Calculated properties

Formula & Space group & System & Method & Surface energy γ [J m-2] \\
\hline
Nb5Si3 & I4/mcm & (101) surface & r²SCAN & 2.67 \\
CoPrGe₃(110) surface & I4mm, #107 & nonmagnetic calculation & r²SCAN & 1.19 \\
Ba3In2P4 & C2/c & (101) surface & r2SCAN+rVV10 & 0.55 \\
Sc₃YO₆(301̄) surface & P2₁/m, #11 & - & r2SCAN+rVV10 & 1.42 \\
antiperovskite InNd₃N(211) surface & - & - & r²SCAN & 1.24 \\
BiSn₂Ga(112̄6) surface & R3m, #160 & - & r2SCAN+rVV10 & 0.64 \\
Li2GeSe3 & Cmc21 & (100) surface & r²SCAN & 0.24 \\
Sr2NiWO6 & I4/m & (101) surface & r²SCAN & 1.19 \\